DFT results

Compound & Symmetry & System & Theory & Remark & Result & measured \\
\hline
hydroxylated ($\bar{1}$11) surface of monoclinic HfO$_{2}$ with 2.3 terminal and 2.3 bridging OH groups per nm² & - & Hf atom (in C2H6HfO2; bonded to 2 O, and to 3 O of the surface) of the adsorbed product of the step O-H* + O-Hf(OMe)3* → (O)2Hf(OMe)2* + MeOH (earlier: Hf(OMe)4 monomer binds at O-H and loses OMe as MeOH), surface coverage 0.76 nm⁻² & HSE06 ΔSCF on r2SCAN+rVV10 geometries & its lab check passed, but had no case like this; its calibration, in a metal, may not carry over; the product may have lower forms; less sure for a transition metal in a compound & Hf 4f7/2 BE (vs. E$_{vac}$ of the adsorbate-free surface, one-point calibration to experiment) 21.09 eV & - \\
Sc/V co-substituted anatase TiO$_{2}$ with 1 Sc and 1 V on the Ti sublattice per 8 f.u. & - & stress-free P$\bar{4}$2m cell, most stable atomic arrangement found & DFT (PBEsol) & not checked against measurements & minimum Γ-point optical phonon wavenumber (24-atom cell, without LO/TO splitting) 67 cm^-1; highest optical phonon frequency at q = 0 (24-atom cell, no non-analytical correction) 810 cm^-1 & - \\
H-passivated Si(001)-(2×1) & - & reaction SnCl4(g) + H* → SnCl3* + HCl(g) (exchange with a surface group; the two bonds swap partners) at a surface Ge atom next to Si, 2.36 nm² surface cell & r2SCAN+rVV10 & - & zero-point correction to E$_{a}$ from the adsorbed state -0.11 eV; ZPE(TS) − ZPE(separated reactants) -0.09 eV; zero-point correction to E$_{ads}$ before reaction 0.01 eV; ZPE(separated products) − ZPE(separated reactants) -0.04 eV & - \\
Ca and Ge co-doped wurtzite AlN (8.33% and 8.33% of cation sites, respectively) & - & stress-free, Al$_{40}$Ca$_{4}$Ge$_{4}$N$_{48}$ SQS supercell, one configuration & DFT (PBEsol) & - & static k value perpendicular to the c-axis at fixed strain 8.97; ε$_{zz}$ (static, z ∥ c) at constant strain 10.61 & - \\
Pca21-phase Hf$_{0.5}$Zr$_{0.5}$O$_{2}$ with magnesium on 3.12% of its cation sites, 1.56% of its O sites vacant to compensate and a further 3.12% vacant without compensation & - & stress-free, Zr$_{16}$Hf$_{15}$MgO$_{61}$ SQS supercell, one configuration & DFT-LDA & not checked against measurements & average clamped static dielectric constant 24.1; orientationally averaged ε$_{∞}$ 5.67; ε$_{a}$ at fixed strain (static, long axis) 20.6; κ along b (static, fixed strain) 25.7; ε$_{c}$ at fixed strain (static, polar axis) 25.9 & - \\
an adlayer of atomic P on Si-terminated MnP-type RhSi(011) (axes b < a < c) & - & 1.58 nm² cell & optB88-vdW//rev-vdW-DF2 & not checked against measurements; lies above a mixture of thinner and denser layers in rev-vdW-DF2 & average formation energy per adsorbate at a coverage of 5.1 nm⁻², relative to gas-phase PH$_{3}$ and H$_{2}$ -0.68 eV & - \\
alpha-Si3N4 & P31c & H on N's site, on the 2a site with 3 Si neighbours at a mean 1.73 Å & r2SCAN with HSE06 band edges & a charge may not be stable; a further charge may be stable; the carriers may be the host's own & lowest stable charge state -4 e & - \\
surface-bound NbH$_{3}$ on silicon-terminated NbSi$_{2}$(10$\bar{1}$2) & - & - & rev-vdW-DF2 & the surface itself rearranges & minimum bond length from adsorbed-species niobium to surface silicon 2.53 Å; shortest bond from adsorbate Nb to surface Nb 2.69 Å; minimum bond length from adsorbed-species hydrogen to surface niobium 1.93 Å; longest Nb-H bond length in the adsorbate 2.08 Å & - \\
gas-phase ligand exchange Al(CH3CH(CH3)O)(CH3)2 + AlCl3 → Al(CH3CH(CH3)O)(CH3)Cl + Al(CH3)Cl2 & - & - & ωB97M-V//ωB97X-D3(BJ) & not checked against measurements & enthalpy of reaction at 298 K -29.8 kJ mol⁻¹; ΔG$_{r}$ at 1 bar and 100 °C -27.8 kJ mol⁻¹; ΔG$_{r}$ at 1 bar and 200 °C -27.3 kJ mol⁻¹; ΔG$_{r}$ at 1 bar and 300 °C -26.8 kJ mol⁻¹; ΔG$_{r}$ at 1 bar and 400 °C -26.2 kJ mol⁻¹ & - \\
In$_{2}$O$_{3}$ in the amorphous phase & - & In atom (bonded to 5 O; 2.64 Å from the defect) at an O vacancy holding two H (charge +2; as one H on metal and a hydroxyl; the missing O was bonded to 4 In; nearest metals In at 2.0 Å, In at 2.1 Å, In at 2.7 Å, In at 2.8 Å and In at 3.8 Å) & r2SCAN meta-GGA & not checked against measurements; a learned potential made the glass; without the cell's charged background, about 0.2 eV higher per unit of positive charge; with the core hole its sign may differ & In 1s binding energy shift without final-state effects, relative to the In average in the defect-free film 0.14 eV; initial-state ΔBE(In 1s) vs. the same atom without the defect 0.38 eV & - \\
an O vacancy near the interface of amorphous Al2O3 on amorphous In3GaZn2O8 & - & 1.3 Å into the amorphous In3GaZn2O8 from interface 1, total charge 0, reaction: the O vacancy + H2 → 2 H on its cations & r2SCAN+rVV10 + transition-state theory with a kT/h prefactor & one path at one site in one model; not checked against measurements & log10 of the forward rate constant (s⁻¹) from the ZPE-corrected barrier at 125 °C 5.6; log10 of the forward rate constant (s⁻¹) from the ZPE-corrected barrier at 400 °C 8.8; common logarithm of the zero-point-corrected back-reaction rate in s⁻¹ at 125 °C -3.1; common logarithm of the zero-point-corrected back-reaction rate in s⁻¹ at 400 °C 3.7 & - \\
Ga vacancy with added 3 H near the interface of amorphous SiO2 on amorphous InGaZnO4 (model 2) & - & z = 2.4 Å into amorphous InGaZnO$_{4}$, with z = 0 at interface 1 & TASK & one site in one model; one charge is only metastable; the glass itself may hold the carrier; includes a wider rearrangement of the stack; the same calculation in HSE06 missed its lab check & Fermi level above the amorphous InGaZnO$_{4}$ VBM at which charge states +1 and 0 have equal formation energy -0.92 eV & - \\
amorphous SiO$_{2}$ surface with an OH density of 4.1 nm⁻² & - & reaction O-[C4H12NSi]* + WF6 → O-WF5* + [C4H12NSi]F at a full inhibitor layer of bis(dimethylamino)dimethylsilane (bound by SiMe2(NMe2)2 + H* → SiC4H12N* + C2H7N; 2.1 per nm²), 1.45 nm² supercell & r2SCAN+rVV10 & one patch of a glass that a learned potential made; the slab has a lower form & interatomic distance between the reacting silicon and fluorine atoms at the transition state 2.06 Å; interatomic distance between the reacting tungsten and oxygen atoms at the transition state 2.11 Å; interatomic distance between the reacting silicon and oxygen atoms at the transition state 2.05 Å; interatomic distance between the reacting tungsten and fluorine atoms at the transition state 1.99 Å & - \\
gas-phase ion-pair formation e⁻ + AlCl3(SMe2) → AlCl2(SMe2)⁺ + Cl⁻ + e⁻ & - & - & B2GP-PLYP-D3(BJ)//ωB97X-D3(BJ) & not checked against measurements & thermodynamic threshold energy at 0 K 7.67 eV & - \\
clean (111) surface of aluminum & - & C atom (in CH3; bonded to 3 H, and to Al of the surface) of the adsorbed product of the step SiMe3* → SiMe2* + Me* (earlier: SiMe3(NMe2) dissociates at its bond to NMe2), surface coverage 0.91 nm⁻² & r2SCAN+rVV10 & the product may have lower forms & smallest bonded C–H distance 1.09 Å; longest C-H bond distance 1.10 Å; length of the C-Al bond to the substrate 1.98 Å; vertical offset Δz from the highest non-H atom of the pre-adsorption surface 3.6 Å & - \\
IGZO & R3m & Cr substitutional on Zn & DD-RSH-CAM & - & shortest Cr–O bond length, q = +4 1.61 Å; magnitude of the Cr displacement from its lattice site for defect charge +4 0.19 Å; shortest Cr–O bond length, q = +3 1.65 Å; magnitude of the Cr displacement from its lattice site for defect charge +3 0.03 Å; shortest Cr–O bond length, q = +2 1.78 Å; magnitude of the Cr displacement from its lattice site for defect charge +2 0.14 Å & - \\
hydrogenated amorphous silicon carbide (SiC:H) with 42% H (modelled as Si40C44H60) & - & one Ne atom, at one cell's lowest site, centred 2.13 Å from the nearest atom of the undisturbed glass, closest contact Ne to H 2.15 Å & r2SCAN on r2SCAN+rVV10 geometries & not checked against measurements; the glass is a bond-switching model & dissolution energy (referenced to the free gas, negative if favorable) 0.07 eV & - \\
C11b moly disilicide & - & (111) surface orientation, [1$\bar{1}$0] transport direction, no grain boundaries, purely diffuse surface scattering & r2SCAN + a Boltzmann size-effect model & not checked against measurements; its bulk resistivity comes from a calculation that missed its lab check & electrical resistivity at T = 295 K for a square cross-section interconnect line with 5 nm width 94.0 μΩ cm; electrical resistivity at T = 295 K for a square cross-section interconnect line with 10 nm width 58.8 μΩ cm; electrical resistivity at T = 295 K for a square cross-section interconnect line with 20 nm width 39.6 μΩ cm & - \\
Si(100)-(2×1) with coadsorbed OH and H (one pair per dimer, all OH along one edge of the dimer row) & - & band of the Si-O stretch of OH bonded to Si (one mode per cell) at the reacting site before the step O-H* + SiMe3(NMe2) → O-SiMe3* + HNMe2, cell area 1.2 nm² & r2SCAN+rVV10 & - & harmonic frequency ω 811 cm^-1; ω$_{harm}$ (D in place of H) 820 cm^-1 & - \\
aqueous cleavage of the Si-O bond of Si(CH3)2-O in the ring Si(CH3)2O(SiH2O)2 (a cluster model of a low-k organosilicate) by HF & - & associative attack at 1 molar etchant, with 3 more water molecules included explicitly & LC-ωPBE-D3(BJ)/SMD//B3LYP-D4 & this method missed its lab check; in ωB97M-V/SMD it lies below a neighboring minimum, so is no barrier from that side & ΔG‡(TS1) relative to separated reactants (Si–F formation + 2 H transfers, 25 °C) 84.3 kJ mol⁻¹; Gibbs free energy ΔG at 25 °C of the second transition state, involving cleavage of the Si–O bond and 2 hydrogen transfers, referenced to infinitely separated reactants 87.0 kJ mol⁻¹ & - \\
the reaction Ti(N(CH3)2)2(NH3)Cl* → Ti(N(CH3)2)2(HCl)(NH2)* on N/Ti-terminated TiN(100) & - & - & optB88-vdW//rev-vdW-DF2 & this method puts whole depositions too far uphill & reaction energy E$_{rxn}$, non-interacting separate adsorbates 1.65 eV & - \\
amorphous In-Ga-Zn-O (In:Ga:Zn = 1:3:6) & - & O atom (bonded to 2 Ga and 1 Zn; 3.46 Å from the defect) at an O vacancy holding two H (charge +2; as one H on metal and a hydroxyl; the missing O was bonded to 1 Ga and 3 Zn; nearest metals Ga at 1.8 Å, Zn at 2.1 Å, Zn at 2.3 Å, Zn at 2.8 Å and Zn at 3.3 Å) & r2SCAN meta-GGA & such values missed their lab check; a learned potential made the glass; the structure isn't a minimum in HSE06 & nuclear quadrupole coupling constant C_Q of ¹⁷O 5.53 MHz; electric field gradient asymmetry parameter 0.76 & - \\
the reaction TiH(N(CH3)2)2Cl* + H* → Ti(N(CH3)2)2Cl* + H2* on Al-terminated γ-TiAl(110) & - & - & RPBE//rev-vdW-DF2 & the saddle is only one stage's, and another may be higher; DFT didn't follow the whole path & transition-state energy relative to the separately adsorbed reactants 1.33 eV & - \\
amorphous In-Ga-Zn-O (In:Ga:Zn = 1:3:2) & - & O atom (neighbours Ga at 1.85 Å (which has 4 O), Ga at 1.88 Å (4 O), In at 2.12 Å (5 O); 3.12 Å from the defect) at an O vacancy (charge +2; the missing O was bonded to 1 In and 2 Ga; nearest metals Ga at 2.2 Å, In at 2.6 Å, Ga at 3.0 Å, Zn at 3.4 Å and In at 3.5 Å), broadened by 1 eV, energy scale aligned to the experimental peak of ZnO & r2SCAN with half a core hole & not checked against measurements; a learned potential made the glass; includes a lasting rearrangement of the glass & cross section at the 1st of 4 maxima in the O K-edge NEXAFS spectrum 0.95 Mb; σ$_{peak}$ (O K-edge, 2nd of 4 peaks) 1.11 Mb; absolute height of the 3rd of 4 oxygen K-edge absorption peaks 1.24 Mb; O K-edge absorption cross section at the 4th of 4 peaks 0.53 Mb & - \\
bare molybdenum(110) & - & MoCl5 adsorbed on a full inhibitor layer of acetone (bound by acetone → C3H5O* + ½ H2; 4.6 per nm²), less one molecule per cell,, 1.54 nm² supercell & transition-state theory on rev-vdW-DF2//r2SCAN+rVV10 & not checked against measurements; the inhibitors move aside, over an unknown barrier; with estimated vibrations & Arrhenius parameter E$_{a}$ of molecular desorption at 400 °C 4.12 eV; log10 k$_{des}$ (k$_{des}$ in s⁻¹) for desorption of the intact molecule at 250 °C -21.7; log10 k$_{des}$ (k$_{des}$ in s⁻¹) for desorption of the intact molecule at 400 °C -12.8; log10 k$_{des}$ (k$_{des}$ in s⁻¹) for desorption of the intact molecule at 550 °C -7.2 & - \\
gas-phase dissociative ionization e⁻ + Si(nPr)(OMe) → Si(OMe)⁺ + nPr + 2 e⁻ & - & - & ωB97M-V//ωB97X-D3(BJ) & not checked against measurements & thermodynamic threshold energy at 0 K 9.06 eV & - \\
indium gallium oxide (amorphous, 1 In per 5 Ga) & - & Ga atom (bonded to 4 O; 2.64 Å from the defect) at an O vacancy holding two H (charge +2; as one H on metal and a hydroxyl; the missing O was bonded to 3 Ga; nearest metals Ga at 2.0 Å, Ga at 2.2 Å, Ga at 2.6 Å, Ga at 3.2 Å and Ga at 3.4 Å) & HSE06 on r2SCAN geometries & such values missed their lab check; a learned potential made the glass & C_Q(⁷¹Ga) 15.5 MHz & - \\
3C-SiC (space group F-43m) doped with 3.0×10²¹ cm⁻³ Te occupying 6.25% of the Si sites & - & regularly spaced neutral dopants, constrained to the pristine r2SCAN cell, no SO coupling & TASK on r2SCAN geometries & not checked against measurements & band velocity renormalization v/v$_{undoped}$ at the Fermi surface (corrected for Brillouin-zone folding) 0.96; fraction of spectral weight remaining in the unfolded band at the Fermi surface (FS) 93 %; proportion of the band's wavefunction weight on Te sites at E = E$_{F}$ 22 %; projected weight of the undoped band on the atom to be replaced, at the Fermi surface 4.8 % & - \\
hydrogen abstraction from NH$_{3}$* by acac*, yielding NH$_{2}$* and Hacac*, on Cu(111) & - & Hacac: acetylacetone (enol), acac: acetylacetonate & rev-vdW-DF2 & - & d$_{TS}$(N-H), breaking bond 1.46 Å; O···H distance in the TS geometry (bond making) 1.12 Å; TS imaginary mode frequency with a frozen slab (absolute value) 565 cm^-1; Bader charge on the adsorbate in the transition state (net) -0.56 e; zero-point energy correction to the forward activation energy -0.12 eV & - \\
zinc-blende GaP & F-43m & O on P's site & r2SCAN with HSE06 band edges & this method missed its lab check & donor level (+1/0) above E$_{v}$ 1.29 eV; donor level (+1/0) below E$_{c}$ 0.97 eV; acceptor level (0/−1) above E$_{v}$ 1.62 eV; acceptor level (0/−1) below E$_{c}$ 0.64 eV & GaP (F-43m): defect level above the valence band 1.4515 eV (for O, donor, photoneutralization threshold), defect level below the conduction band 899 meV, or 0.899 eV (for O, donor, photoneutralization threshold) \\
gas-phase reaction TiCl4(OMe2) → TiCl4 + Me2O & - & - & PBE0-D3(BJ) & not checked against measurements & BDE_298 34.1 kJ mol⁻¹; ΔrS(298 K, 1 bar) 150 J/(mol K) & - \\
CHC on the (10$\bar{1}$5) surface of ruthenium & - & - & rev-vdW-DF2 & this method missed its lab check & E$_{f}$ (vs. CH$_{4}$(g), H$_{2}$(g)) 1.29 eV & - \\